First-principles data

When V_Sn[0] (site 4 of 4) in monoclinic ordered SnS1.75Te0.25 in Pm, monoclinic (vs. pure elements, 24 atoms/cell) is calculated with rVV10, the formation energy is 2.7 eV.
We ran vdW-DF-C09 on V_Al[0] (site 6 of 6) in trigonal Al3NP2 in P3m1, trigonal (vs. pure elements, 48 atoms/cell) (remark: doubtful: it includes the strain energy of another functional's geometry) and found that its formation energy is 5.4 eV.
We ran DFT-HSE06 on V_Pd[0] in hexagonal BaPdP in P-6m2, hexagonal (vs. pure elements, 24 atoms/cell) (remark: doubtful: it includes the strain energy of another functional's geometry) and found that its formation energy is 1.3 eV.
We ran PET-OMat-S (machine-learned potential) on V_S[0] (next to 2 Re) in rhombohedral Re3SnS4Te4 in R3m, rhombohedral (vs. pure elements, 24 atoms/cell) and found that its formation energy is 2.4 eV.
We ran DFT-r2SCAN on Ge_Ca[0] in cubic Ca6GeO8 in Fm-3m, cubic (vs. pure elements, 30 atoms/cell) and found that its formation energy is 5.0 eV.
We ran PBEsol+D3(BJ) on Ge_i[0] in rhombohedral GaGeSe in R-3m, rhombohedral (vs. pure elements, 24 atoms/cell) (remark: doubtful) and found that its formation energy is 2.2 eV.
We ran DFT-HSE06 on H_i[0] in orthorhombic Bi3InTe6 in Cmc2_1, orthorhombic (vs. pure elements, 40 atoms/cell) (remark: doubtful: it includes the strain energy of another functional's geometry) and found that its formation energy is 0.4 eV.
When H_i[0] in monoclinic HfZrGe2O8 in Pm, monoclinic (vs. pure elements, 24 atoms/cell) is calculated with MACE-MPA-0 (machine-learned potential), the formation energy is -0.5 eV.
When P_N[0] (site 2 of 2) in orthorhombic Ga2Al2N3P in Cmm2, orthorhombic (vs. pure elements, 32 atoms/cell) is calculated with DFT-HSE06, the formation energy is 1.1 eV.
We ran PET-OMAD-S (machine-learned potential) on V_Mg[0] (8-fold site) in tetragonal Mg4Y5Ag in P4/mmm, tetragonal (vs. pure elements, 40 atoms/cell) and found that its formation energy is 1.3 eV.
We ran DFT-r2SCAN on a neutral In vacancy (site 3 of 5) in Mg3AgIn12 in P4/mmm (32-atom cell, from the pure elements) and found that its formation energy is 0.4 eV.
We ran DFT (LDA) on a neutral Zr vacancy in TaZrS4 in P2/m (24-atom cell, from the pure elements) (remark: doubtful: it includes the strain energy of another functional's geometry) and found that its formation energy is 5.5 eV.
When Hf_Bi[0] in orthorhombic MgHfNi2Bi2 in Fdd2, orthorhombic (vs. pure elements, 24 atoms/cell) is calculated with DFT-PBEsol, the formation energy is 1.7 eV.
We ran DFT-HSE06 on a neutral Ga-on-As antisite (next to 4 Ga) in Ga4Al4N5As3 in Cm (32-atom cell, from the pure elements) (remark: doubtful: it includes the strain energy of another functional's geometry) and found that its formation energy is 1.6 eV.
When V_Au[0] in tetragonal Rh2AuIn in P4/mmm, tetragonal (vs. pure elements, 32 atoms/cell) is calculated with mBEEF (remark: doubtful: it includes the strain energy of another functional's geometry), the formation energy is 1.8 eV.
When V_Ga[0] (next to 1 Fe, 9 Ga and 1 Mn) in orthorhombic MnFeGa12 in Amm2, orthorhombic (vs. pure elements, 28 atoms/cell) is calculated with MACE-MPA-0 (machine-learned potential) (remark: doubtful: a label or description may not fit the structure that was computed), the formation energy is -0.1 eV.
We ran DFT-HSE06 on Fe_Yb[0] in C15 YbFe2 in Fd-3m, cubic (Yb-rich limit, 24-atom supercell) (remark: doubtful: it includes the strain energy of another functional's geometry) and found that its formation energy is -4.0 eV.
When Cu_Si[0] in tetragonal LaCu2GeSi in I4mm, tetragonal (vs. pure elements, 25 atoms/cell) is calculated with DFT-HSE06 (remark: doubtful: it includes the strain energy of another functional's geometry), the formation energy is 1.4 eV.
When Ti_Mo[0] (site 3 of 3) in monoclinic TiMo3S6Se2 in Pm, monoclinic (vs. pure elements, 24 atoms/cell) is calculated with PET-OMAD-S (machine-learned potential) (remark: doubtful: it includes the strain energy of another functional's geometry), the formation energy is -0.7 eV.
We ran DFT-HSE06 on Au_Ge[0] (next to 4 Au and 4 Zr) in monoclinic ZrAuGe2 in C2/m, monoclinic (vs. pure elements, 32 atoms/cell) (remark: doubtful: it includes the strain energy of another functional's geometry) and found that its formation energy is 0.4 eV.
When a neutral Si vacancy (site 3 of 5) in Si5C3 in P3m1 (32-atom cell, Si-rich) is calculated with PET-MAD-S 1.6 (machine-learned potential), the formation energy is -1.3 eV.
When V_Ge[0] (site 2 of 3) in triclinic Ge3Sb2Se3Te3 in P1, triclinic (vs. pure elements, 33 atoms/cell) is calculated with MACE-MPA-0 (machine-learned potential) (remark: doubtful: it includes the strain energy of another functional's geometry), the formation energy is 0.8 eV.
We ran DFT (LDA) on Mg_Cu[0] in tetragonal Mg4AuCu in I422, tetragonal (vs. pure elements, 48 atoms/cell) (remark: doubtful: it includes the strain energy of another functional's geometry) and found that its formation energy is 0.4 eV.
We ran DFT-r2SCAN on a neutral H interstitial in V2Pd in Fd-3m (24-atom cell, V-rich) and found that its formation energy is 0.2 eV.